Calculated properties

HSE06 gives the point defect Co(Si) in disilicon dinitride oxide (Si2N2O) [Cmc21] (charge -2, spin 3/2, about C1 symmetry, nucleus: Co with 1 O at 1.87 Å and 3 N at 1.95 to 1.96 Å, part of the defect and with the most spin) (remark: not checked against measurements) a quadrupole coupling eQVzz/h of ⁵⁹Co of 49.0 MHz and a field-gradient asymmetry η of 0.13.

HSE06 (relaxed in HSE06) predicts that an O vacancy in amorphous In2O3 (in cells of 150 atoms) (Fermi level at the conduction band minimum, against ½O2) (remark: a learned potential made the glass; not checked against measurements) has a standard deviation over sites of the formation energy (charge +2) of 0.43 eV.

HSE06 on r2SCAN geometries predicts that an O atom (bonded to 2 In and 1 Zn; 3.79 Å from the defect) at an O vacancy with one H 3.4 Å away (charge -1; as H on metal; the missing O was bonded to 2 Ga and 2 Zn; the metals nearest to the vacant site are Zn at 1.3 Å, Zn at 1.6 Å, Ga at 2.3 Å, In at 2.8 Å and Ga at 3.2 Å) in amorphous InGaZnO4 (cooled at 3 K/ps) (remark: such values missed their lab check; a learned potential made the glass; it may ionize in a larger cell; metals trap two of the electrons, and in HSE06 such forms are almost never as stable as charge +1) has a quadrupole coupling C_Q of ¹⁷O of 5.04 MHz.

HISS predicts that a V_N–H pair near the Al2SiO5/GaN(0001) heterointerface (1.5 Å into the GaN from interface 1, the Ga face, (0001), of GaN against Al2SiO5) (remark: one site in one model; a metastable level in HSE06; the passivant doesn't stay bonded at the defect; the same calculation in HSE06 missed its lab check) has a transition level above valence band of GaN (+1/0) of 2.30 eV.